Calculations on Ge5SiN8 in R-3m with PBEsol yield a second-order elastic constant C$_{13}$ of 83.19 GPa, a second-order elastic constant C$_{33}$ of 562.9 GPa, a second-order elastic constant C$_{44}$ of 156.3 GPa, a VRH Poisson's ratio of 0.205, a hardness (Vickers, empirical estimate) of 27.08 GPa and a polycrystalline longitudinal elastic wave velocity v$_l$ of 8.845 km/s.

With HSE06, we obtain for SrBiCuSe3 in Cmcm a calculated smallest valence-to-conduction band gap at the same k-point of 2.085 eV.